Simulation summary

Compound  Symmetry  Functional  Remark  Total energy minus that of the Imm2 configuration in which 29% of pairs are unlike [meV per atom]
ordered HgS0.4Se0.4Te0.2  C222, no. 21  PBEsol+D3(BJ)  doubtful: it includes the strain energy of another functional's geometry  -0.195